DFT results

Pd-doped Σ11 (332)[1-10] symmetric tilt grain boundary in fcc Cu, 1 solute atom per 1.20 nm² by DFT (PBEsol) (remark: the same calculation in r2SCAN missed its lab check) -> impurity segregation energy from substitutional solution in bulk copper, energetically most favourable site (negative if bound) -0.24 eV